| crystal | symmetry | functional | 1D u_rms(La) at 298 K [angstrom] | 1D u_rms(Cr) at 298 K [angstrom] | 1D u_rms(Se) at 298 K [angstrom] | 1D u_rms(O) at 298 K [angstrom] |
|---|---|---|---|---|---|---|
| LaCrSeO6 | P-31c | r2SCAN+U | 0.078 | 0.065 | 0.060 | 0.084 |